LDA gives PbGe(110) [No. 216] (t_film = 6.8 Å) a surface energy of 0.73 J/m².

SevenNet-0+D3(BJ) (machine-learned potential) gives N substituting for O (site 2 of 4) in HCu2PO5 [Pnnm] (1 in 20) a substitution energy E_sub of 3.72 eV.

MS2 predicts that InF3 [No. 167] has a computed widest DOS gap near the Fermi level EF of 4.638 eV and a computed HOMO-LUMO gap of 4.638 eV. Experimentally, InF3 (R-3c) has a band gap of 8.2 eV.

PW91 predicts that the (110) surface of Mn2GaAl [Pmmm] (8.7 Å film) has a magnetization M of 1.39 μB per atom.

PBEsol gives AlGaB2N4 [No. 8] a lattice parameter a of 10.51 Å, a cell length b of 2.827 Å, a cell length c of 5.015 Å, a density ρ of 4.380 g cm⁻³, a ⟨dNN⟩ of 1.666 Å and a β (conventional cell) of 117.5 degrees.

PBEsol gives Ni2PdSi6 [No. 69] a near-Fermi-level density of states (DOS, window half-width ≈ 0.4 eV) of 0.304 states/eV per atom.

r2SCAN gives the (100) surface of matlockite-type BaFCl [P4/nmm] (10.9 Å film) an EA of 0.66 eV.

PBEsol gives BAlAsSb(11-20) [No. 160] (t_film = 7.7 Å) a valence band maximum below the vacuum level of 5.00 eV.